Calculated properties

a free-standing (101) film of 8 cation layers cut from polar orthorhombic (Pca21) ZrO2, polar axis c, 1×2 cell, with 3 × (F⁻ added on the positive face and O replaced by F on the negative face) per 74 Å² cell by one-shot HSE06 on r²SCAN+rVV10 orbitals and geometries (remark: not checked against measurements; the k-mesh can miss a band edge) -> electron affinity from the bulk CBM at the positive polar surface 2.62 eV, electron affinity from the bulk CBM at the negative polar surface 2.48 eV